Calculated properties

| Compound | Space group | Functional | Bulk elastic modulus [GPa] |
|---|---|---|---|
| Cr6AlGa2C3 | C2/m, No. 12 | MACE-MPA-0 (machine-learned potential) | 195 |